We ran PET-OMat-S (machine-learned potential) on Hf2GaSi (Pmn21) and found that its lowest zone-centre optic mode frequency (negative when imaginary) is 80.40 1/cm.

We ran PBEsol on Sc5InN6 (C2/m) and found that its lowest zone-centre optic mode frequency (negative when imaginary) is 154.4 1/cm.

We ran MACE-MPA-0 (machine-learned potential) on CuZnO2 (P3m1) and found that its lowest zone-centre optic mode frequency (negative when imaginary) is 67.95 1/cm.

We ran PBEsol on HfWN2 (P-6m2) and found that its lowest zone-centre optic mode frequency (negative when imaginary) is 130.4 1/cm.

When AlNbO4 (Pbcn) is calculated with MACE-MPA-0 (machine-learned potential), the lowest zone-centre optic mode frequency (negative when imaginary) is 68.59 1/cm.

When SnPtS4 (P2/m) is calculated with rev-vdW-DF2, the lowest zone-centre optic mode frequency (negative when imaginary) is 100.9 1/cm.

We ran PBEsol on Hf2PtNiGe2 (R3m) and found that its lowest zone-centre optic mode frequency (negative when imaginary) is 87.09 1/cm.

We ran PBE on In3Al2As2Sb3 (Imm2) and found that its lowest zone-centre optic mode frequency (negative when imaginary) is 38.34 1/cm.

We ran PET-OMat-S (machine-learned potential) on ScVSi2 (Pmc21) and found that its lowest zone-centre optic mode frequency (negative when imaginary) is 140.5 1/cm.

When MoSeTe (R3m) is calculated with PBE+D3(BJ), the lowest zone-centre optic mode frequency (negative when imaginary) is 138.4 1/cm, the mean electronic dielectric constant ε∞ is 16.88 and the long-wavelength index of refraction (isotropic average) is 4.109.

We ran PET-OMat-S+D3(BJ) (machine-learned potential) on Y2Ni2SiTe (R3m) and found that its lowest zone-centre optic mode frequency (negative when imaginary) is 106.2 1/cm.

We ran MACE-MPA-0 (machine-learned potential) on Zn5S2Se2Te (Imm2) and found that its lowest zone-centre optic mode frequency (negative when imaginary) is 41.21 1/cm.

We ran PBE+D3(BJ) on GaNbS2Se2 (Pm) and found that its lowest zone-centre optic mode frequency (negative when imaginary) is -84.95 1/cm.

We ran MACE-MPA-0 (machine-learned potential) on Li2TaNbO6 (Amm2) and found that its lowest zone-centre optic mode frequency (negative when imaginary) is 60.52 1/cm.

When Y2ScAlO6 (P-6m2) is calculated with MACE-MPA-0 (machine-learned potential), the lowest zone-centre optic mode frequency (negative when imaginary) is 100.4 1/cm.

When ZrGaH3 (Cmcm) is calculated with SevenNet-0 (machine-learned potential), the lowest zone-centre optic mode frequency (negative when imaginary) is -228.3 1/cm.